Computed values

Within r²SCAN, Ca5P9 (Fdd2) is found to have a number of electrons in occupied 3p states per P atom of 4.0 and an occupied P 3p band center relative to the Fermi level of -3.48 eV.

Within r²SCAN, SrHfS3 (strontium hafnium sulfide) (R3c, rhombohedral) is found to have a number of electrons in occupied 5d states per Hf atom of 2.7, a number of electrons in occupied 3p states per S atom of 4.9 and a centre of gravity of the occupied S 3p states with respect to the top of the valence band of -2.06 eV.

MoGaGe (Fdd2, orthorhombic) was studied in r²SCAN, where its number of electrons in occupied 4s states per Ge atom equals 1.2, its occupied Ge 4s band center relative to the Fermi level equals -9.00 eV, its number of electrons in occupied 4p states per Ge atom equals 2.6 and its occupied Ge 4p band center relative to the Fermi level equals -4.15 eV.

Ba4SnAs4 (P4_2/nmc, tetragonal) was studied in r²SCAN+rVV10, where its number of electrons in occupied 5p states per Ba atom equals 6.0, its centre of gravity of the occupied Ba 5p states with respect to the top of the valence band equals -13.20 eV, its number of electrons in occupied 5s states per Sn atom equals 1.3, its centre of gravity of the occupied Sn 5s states with respect to the top of the valence band equals -7.90 eV, its number of electrons in occupied 5p states per Sn atom equals 2.5 and its number of electrons in occupied 4s states per As atom equals 1.7.

C7H8N2O2 (Cc, monoclinic) was studied in r²SCAN+rVV10, where its number of electrons in occupied 2p states per C atom equals 2.7, its centre of gravity of the occupied C 2p states with respect to the top of the valence band equals -4.98 eV, its number of electrons in occupied 1s states per H atom equals 0.6, its centre of gravity of the occupied H 1s states with respect to the top of the valence band equals -5.87 eV, its number of electrons in occupied 2p states per O atom equals 4.4 and its centre of gravity of the occupied O 2p states with respect to the top of the valence band equals -3.77 eV.

Within r²SCAN, ScNiSn2 (Cmcm, orthorhombic) is found to have a number of electrons in occupied 5p states per Sn atom of 3.0 and an occupied Sn 5p band center relative to the Fermi level of -3.66 eV.

La3Bi13Ti12O48 (P1, triclinic) was studied in r²SCAN, where its number of electrons in occupied 5d states per La atom equals 1.1, its centre of gravity of the occupied La 5d states with respect to the top of the valence band equals -2.86 eV, its number of electrons in occupied 4f states per La atom equals 0.2, its centre of gravity of the occupied La 4f states with respect to the top of the valence band equals -1.83 eV, its number of electrons in occupied 6s states per Bi atom equals 1.8 and its centre of gravity of the occupied Bi 6s states with respect to the top of the valence band equals -8.08 eV.

Within r²SCAN+rVV10, Rb2MgNp2S6 (C2/m, monoclinic) is found to have a number of electrons in occupied 4p states per Rb atom of 6.0, a centre of gravity of the occupied Rb 4p states with respect to the top of the valence band of -10.53 eV, a number of electrons in occupied 6d states per Np atom of 2.3, a number of electrons in occupied 5f states per Np atom of 3.9, a centre of gravity of the occupied Np 5f states with respect to the top of the valence band of -0.66 eV and a number of electrons in occupied 3p states per S atom of 4.8.

Within r²SCAN, MgAg2Sb (I4/mmm, tetragonal) is found to have a number of electrons in occupied 4d states per Ag atom of 9.9, an occupied Ag 4d band center relative to the Fermi level of -5.22 eV, a number of electrons in occupied 5s states per Sb atom of 1.8, an occupied Sb 5s band center relative to the Fermi level of -9.63 eV, a number of electrons in occupied 5p states per Sb atom of 4.3 and an occupied Sb 5p band center relative to the Fermi level of -3.47 eV.

CeIrI (P-3m1, trigonal) was studied in r²SCAN+rVV10, where its number of electrons in occupied 5p states per I atom equals 5.2 and its occupied I 5p band center relative to the Fermi level equals -3.54 eV.

Within r²SCAN, TaMnRuSn (F-43m, cubic) is found to have a number of electrons in occupied 5d states per Ta atom of 3.9, a centre of gravity of the occupied Ta 5d states with respect to the top of the valence band of -3.39 eV, a number of electrons in occupied 3d states per Mn atom of 6.1, a centre of gravity of the occupied Mn 3d states with respect to the top of the valence band of -1.62 eV, a number of electrons in occupied 4d states per Ru atom of 7.5 and a centre of gravity of the occupied Ru 4d states with respect to the top of the valence band of -3.30 eV.

SmZrF7 (P2_1, monoclinic) was studied in r²SCAN, where its number of electrons in occupied 5d states per Sm atom equals 0.9, its centre of gravity of the occupied Sm 5d states with respect to the top of the valence band equals -2.29 eV, its number of electrons in occupied 4d states per Zr atom equals 1.5, its centre of gravity of the occupied Zr 4d states with respect to the top of the valence band equals -2.76 eV, its number of electrons in occupied 2p states per F atom equals 5.5 and its centre of gravity of the occupied F 2p states with respect to the top of the valence band equals -1.57 eV.

K2CuVCl6 (C2) was studied in r²SCAN+U+rVV10, where its number of electrons in occupied 3p states per K atom equals 6.0, its centre of gravity of the occupied K 3p states with respect to the top of the valence band equals -13.15 eV, its number of electrons in occupied 3d states per Cu atom equals 9.8, its centre of gravity of the occupied Cu 3d states with respect to the top of the valence band equals -0.78 eV, its number of electrons in occupied 3d states per V atom equals 3.4 and its centre of gravity of the occupied V 3d states with respect to the top of the valence band equals -2.50 eV.

Ti3Ag (Pm-3n, cubic) was studied in r²SCAN, where its number of electrons in occupied 3d states per Ti atom equals 3.0, its occupied Ti 3d band center relative to the Fermi level equals -1.09 eV, its number of electrons in occupied 4d states per Ag atom equals 9.6 and its occupied Ag 4d band center relative to the Fermi level equals -5.59 eV.

colusite Cu13TiSb3S16 was studied in r²SCAN, where its number of electrons in occupied 5p states per Sb atom equals 2.5, its number of electrons in occupied 3p states per S atom equals 4.8 and its centre of gravity of the occupied S 3p states with respect to the top of the valence band equals -4.32 eV.

Within r²SCAN, NiRh14Al (P4/mmm, tetragonal) is found to have a number of electrons in occupied 3d states per Ni atom of 8.7, an occupied Ni 3d band center relative to the Fermi level of -2.08 eV, a number of electrons in occupied 4d states per Rh atom of 8.2, an occupied Rh 4d band center relative to the Fermi level of -3.05 eV, a number of electrons in occupied 3p states per Al atom of 2.1 and an occupied Al 3p band center relative to the Fermi level of -4.06 eV.

Within r²SCAN, Pd8Ge2As (Immm, orthorhombic) is found to have a number of electrons in occupied 4d states per Pd atom of 9.3, an occupied Pd 4d band center relative to the Fermi level of -3.10 eV, a number of electrons in occupied 4s states per Ge atom of 1.4, an occupied Ge 4s band center relative to the Fermi level of -9.48 eV, a number of electrons in occupied 4p states per Ge atom of 2.7 and an occupied Ge 4p band center relative to the Fermi level of -4.25 eV.

Within r²SCAN+rVV10, La7GaCl12 (R-3, rhombohedral) is found to have a number of electrons in occupied 5d states per La atom of 1.7, a centre of gravity of the occupied La 5d states with respect to the top of the valence band of -3.38 eV, a number of electrons in occupied 4f states per La atom of 0.2, a centre of gravity of the occupied La 4f states with respect to the top of the valence band of -3.19 eV, a number of electrons in occupied 4s states per Ga atom of 1.1 and a centre of gravity of the occupied Ga 4s states with respect to the top of the valence band of -5.72 eV.

Rb5O2I (Cmcm, orthorhombic) was studied in r²SCAN+rVV10, where its number of electrons in occupied 4p states per Rb atom equals 6.0, its centre of gravity of the occupied Rb 4p states with respect to the top of the valence band equals -11.33 eV, its number of electrons in occupied 2p states per O atom equals 5.4, its centre of gravity of the occupied O 2p states with respect to the top of the valence band equals -0.33 eV, its number of electrons in occupied 5p states per I atom equals 5.7 and its centre of gravity of the occupied I 5p states with respect to the top of the valence band equals -3.70 eV.

Within r²SCAN, Zr5CBi3 (P6_3/mcm, hexagonal) is found to have a number of electrons in occupied 6p states per Bi atom of 3.5 and an occupied Bi 6p band center relative to the Fermi level of -3.89 eV.

La2CoGa6 (Fm-3m) was studied in r²SCAN, where its number of electrons in occupied 5d states per La atom equals 2.4, its occupied La 5d band center relative to the Fermi level equals -2.60 eV, its number of electrons in occupied 4f states per La atom equals 0.2, its occupied La 4f band center relative to the Fermi level equals -1.56 eV, its number of electrons in occupied 3d states per Co atom equals 7.9 and its occupied Co 3d band center relative to the Fermi level equals -1.47 eV.

Within r²SCAN, CaYPdGa (Amm2, orthorhombic) is found to have a number of electrons in occupied 4p states per Ga atom of 2.7 and an occupied Ga 4p band center relative to the Fermi level of -1.81 eV.

Within r²SCAN+U, Na2Fe(HPO3)2 (Pnma, orthorhombic) is found to have a number of electrons in occupied 2p states per O atom of 5.1 and a centre of gravity of the occupied O 2p states with respect to the top of the valence band of -4.46 eV.

Within r²SCAN+rVV10, Rb2PbSnCl6 (P2_1/c, monoclinic) is found to have a number of electrons in occupied 4p states per Rb atom of 6.0, a centre of gravity of the occupied Rb 4p states with respect to the top of the valence band of -10.55 eV, a number of electrons in occupied 6s states per Pb atom of 2.0, a centre of gravity of the occupied Pb 6s states with respect to the top of the valence band of -7.25 eV, a number of electrons in occupied 6p states per Pb atom of 1.3 and a number of electrons in occupied 5s states per Sn atom of 1.9.

Within r²SCAN, AgAl2O(BO3)2 (C2, monoclinic) is found to have a number of electrons in occupied 4d states per Ag atom of 9.4, a centre of gravity of the occupied Ag 4d states with respect to the top of the valence band of -2.35 eV, a number of electrons in occupied 3p states per Al atom of 0.7, a centre of gravity of the occupied Al 3p states with respect to the top of the valence band of -3.57 eV, a number of electrons in occupied 2p states per B atom of 1.0 and a centre of gravity of the occupied B 2p states with respect to the top of the valence band of -4.83 eV.

Gd2YMg3Rh2Cu (Amm2) was studied in r²SCAN, where its number of electrons in occupied 4d states per Rh atom equals 8.6, its occupied Rh 4d band center relative to the Fermi level equals -2.32 eV, its number of electrons in occupied 3d states per Cu atom equals 9.8 and its occupied Cu 3d band center relative to the Fermi level equals -3.31 eV.

Ba3Ca3As4P2 (P-62m, hexagonal) was studied in r²SCAN+rVV10, where its number of electrons in occupied 5p states per Ba atom equals 6.0, its centre of gravity of the occupied Ba 5p states with respect to the top of the valence band equals -13.10 eV, its number of electrons in occupied 4s states per As atom equals 1.8, its centre of gravity of the occupied As 4s states with respect to the top of the valence band equals -9.97 eV, its number of electrons in occupied 4p states per As atom equals 4.5 and its centre of gravity of the occupied As 4p states with respect to the top of the valence band equals -1.95 eV.

C4H14Cl4N2Sn (P2_1/c, monoclinic) was studied in r²SCAN+rVV10, where its number of electrons in occupied 5p states per Sn atom equals 1.2, its centre of gravity of the occupied Sn 5p states with respect to the top of the valence band equals -2.86 eV, its number of electrons in occupied 2p states per C atom equals 3.2, its centre of gravity of the occupied C 2p states with respect to the top of the valence band equals -4.00 eV, its number of electrons in occupied 3p states per Cl atom equals 5.5 and its centre of gravity of the occupied Cl 3p states with respect to the top of the valence band equals -1.00 eV.

Within r²SCAN, EuCu4Al8 (I4/mmm, tetragonal) is found to have a number of electrons in occupied 5d states per Eu atom of 2.5, an occupied Eu 5d band center relative to the Fermi level of -3.13 eV, a number of electrons in occupied 4f states per Eu atom of 6.8, an occupied Eu 4f band center relative to the Fermi level of -0.55 eV, a number of electrons in occupied 3d states per Cu atom of 9.7 and an occupied Cu 3d band center relative to the Fermi level of -4.20 eV.

HfZrTiNi2Pd2As4 (Pm, monoclinic) was studied in r²SCAN, where its number of electrons in occupied 3d states per Ni atom equals 8.9, its occupied Ni 3d band center relative to the Fermi level equals -2.38 eV, its number of electrons in occupied 4d states per Pd atom equals 9.2, its occupied Pd 4d band center relative to the Fermi level equals -3.78 eV, its number of electrons in occupied 4s states per As atom equals 1.6 and its occupied As 4s band center relative to the Fermi level equals -12.16 eV.

Lu3Cu4Si4 (Immm, orthorhombic) was studied in r²SCAN, where its number of electrons in occupied 3p states per Si atom equals 3.2 and its occupied Si 3p band center relative to the Fermi level equals -3.27 eV.

Y4Pd3Ge (Pmm2) was studied in r²SCAN, where its number of electrons in occupied 4p states per Ge atom equals 3.2 and its occupied Ge 4p band center relative to the Fermi level equals -2.27 eV.